DFT results

monoclinic Sn4GeTe5 in C2/m, neutral Li interstitial defect, 30-atom simulation cell, with respect to the elemental phases
functional: rSCAN
remark: doubtful: it includes the strain energy of another functional's geometry
E_form: -0.30 eV